Calculated properties

[r2SCAN] triclinic AlLiO₈Si₃ (space group P1): magnetization M = 0.00 μ_B/atom
[PBE] orthorhombic Cr₂CsNS₂ (space group Pmm2): magnetization M = 0.00 μ_B/atom
[r2SCAN] cubic GdNbPt₆ (space group Fm3̄m) (remark: the magnetic order is undecided): magnetization M = 0.87 μ_B/atom
[r2SCAN] L21 Ag₂InSm (remark: 4f moments left out): magnetization M = 0.00 μ_B/atom
[r2SCAN] monoclinic CFe₆ (space group C2/m): magnetization M = 2.14 μ_B/atom
[r2SCAN+U] monoclinic Ba₄Co₃O₉ (space group Cm): magnetization M = 0.00 μ_B/atom
[r2SCAN] K2P4O11 (space group P1): magnetization M = 0.00 μ_B/atom
[r2SCAN] trigonal CaF₆FeMg (space group P312) (remark: the magnetic order is undecided): magnetization M = 0.44 μ_B/atom
[r2SCAN+U] monoclinic MgO₆Si₂V (space group C2/c): magnetization M = 0.00 μ_B/atom
[r2SCAN] tetragonal BaBiFMn (space group P4/nmm): magnetization M = 0.00 μ_B/atom
[PBE] orthorhombic B₂IrKPt (space group Fdd2): magnetization M = 0.00 μ_B/atom
[r2SCAN+rVV10] CsF3 (space group P4/mmm): magnetization M = 0.00 μ_B/atom